Computed values

O-vacancy defect in low-density a-InGaZnO<sub>4</sub> (5.53 g cm⁻³), 168-atom sample no. 3 / HSE06 (remark: a learned potential made the glass; not checked against measurements; corrected for the glass's own relaxation) / long-range migration barrier from the deepest site (charge +2): 1.26 eV